{"compound": "monoclinic Sr2Cu(PO4)2", "space_group": "C2/m, no. 12", "method": "DFT (r2SCAN)", "RMS atomic displacement (P, a axis, 298 K) [Å]": 0.073, "square root of the b-axis mean-square displacement of P at 298 K [Å]": 0.078, "square root of the c-axis mean-square displacement (MSD) of P at 298 K [Å]": 0.082, "RMS atomic displacement (O, a axis, 298 K) [Å]": 0.092, "square root of the b-axis mean-square displacement of O at 298 K [Å]": 0.108, "square root of the c-axis mean-square displacement (MSD) of O at 298 K [Å]": 0.109}
{"compound": "monoclinic Ca2BiGaO6", "space_group": "P21/c, no. 14", "system": "calculated at 600 K", "method": "DFT (r2SCAN)", "median phonon MFP for thermal transport [nm]": 11, "median speed of heat-carrying phonons [km/s]": 3.2, "median heat-carrier lifetime [ps]": 2.9}